Calculated properties

Formula; Space group; System; Method; Remark; Result
gaseous MoOCl4; -; name: tetrachlorooxomolybdenum; binary-encounter-Bethe (BEB) theory on G0W0 levels//ωB97X-D3(BJ); not checked against measurements; "total electron-impact ionization cross section at 12 eV 0.180 Å²; total electron-impact ionization cross section at 15 eV 2.35 Å²; total electron-impact ionization cross section at 20 eV 7.04 Å²; total electron-impact ionization cross section at 30 eV 13.2 Å²; total electron-impact ionization cross section at 50 eV 18.2 Å²; total electron-impact ionization cross section at 70 eV 19.2 Å²"
α-cristobalite SiO2(101) with a single-silanol density of 4.9 nm⁻²; -; band of the O-H stretch of OH bonded to Hf (2 modes per cell) at the reacting site before the step O-Hf(NEtMe)(OH)2* + H2O → O-Hf(OH)3* + HNEtMe (earlier: Hf(NEtMe)4 binds at O-H and loses NEtMe as HNEtMe, then H2O replaces the grafted group's NEtMe with OH, releasing HNEtMe (twice)), supercell cross-section 1.6 nm²; PBEsol; not checked against measurements; infrared intensity (per cell, field normal to the surface) 16 km/mol
a shorted capacitor of polar (Pca21) Hf0.5Zr0.5O2 (001) between Mo(110) electrodes; -; 8 cation planes thick, ordered alloy, bcc Mo strained to fit the film, single domain, polarization counted from cubic fluorite, with Si in place of all the outermost cations at its top interface; PBEsol on r²SCAN+rVV10 geometries; "not checked against measurements; an interface reacted"; difference between the polarities in the two interfaces' mean electron barrier (polarized up minus down) -0.32 eV
gas-phase dissociative electron attachment e⁻ + ScCl2(NMe2) → ScCl(NMe2)⁻ + Cl; -; -; CCSD(T)//ωB97X-D3(BJ); "not checked against measurements; spin-contaminated"; thermochemical threshold energy at 0 K 4.39 eV
Al3Zr (zirconium trialuminide); I4/mmm; N_i-V_Al complex, vacancy on the 4d Al site, in a hole beside the vacant site, D023 structure; r²SCAN; not checked against measurements; "formation energy relative to that of N's most stable site (extreme Al-rich limit, where a native defect costs no energy) 2.27 eV; formation energy relative to that of N's most stable site (extreme Zr-rich limit, where a native defect costs no energy) 0.53 eV; formation energy relative to that of N's most stable site (chemical potentials midway between their two extremes) 1.00 eV"
wurtzite GaN; P63mc; interstitial W, charge +2, spin 1, about Cs symmetry, nucleus: W with 4 N at 1.96 to 2.54 Å and 1 Ga at 2.38 Å, part of the defect and with the most spin; DD-PBE0 on HSE06 geometries; "transition-metal guests' couplings missed their lab check; the orbital term is left out, and may be large; the isotropic part lacks core polarization"; axial ¹⁸³W hyperfine coupling b (A∥ = a + 2b) 14.3 MHz
clean (101)-oriented anatase-type TiO2 surface; -; "C atom (bonded to 2 F and C; one of 2 alike) of intact adsorbed hexafluorobutadiene, coverage 0.86 × 10¹⁴ cm⁻²"; r²SCAN ΔSCF on r²SCAN+rVV10 geometries; "not checked against measurements; at best metastable, as a reacted form is lower"; initial-state part of the C 1s shift (relative to C bonded to 2 F and C in gaseous C4F6) 0.84 eV
gaseous Ti2(C11H17)2F6 (C11H17 has SMILES CCc1c(C)c(C)[c-](C)c1C); -; from the crystalline phase in P21/c with Z_prim = 8; rev-vdW-DF2; -; "dipole moment 0.09 D; mean Ti-F bond length 1.929 Å; mean Ti-C bond length 2.368 Å; mean bridged Ti-Ti distance 3.328 Å"